HgCd3Se2Te2 [Cmm2, #35], Bi replacing Se, 1 in 8 | r²SCAN | calculated gap between filled and empty levels 0.000 eV
Pt2SnTiS8 [P3m1, #156] | optPBE-vdW | calculated gap between filled and empty levels 0.132 eV
Na2KAsS4 [I-42m, #121], neutral As antisite on the Na site, 32-atom cell | HSE06 | calculated gap between filled and empty levels 1.489 eV
CoHfYAs2 [P6_3mc, #186], neutral As antisite on the Hf site, 30-atom cell | HSE06 | calculated gap between filled and empty levels 0.000 eV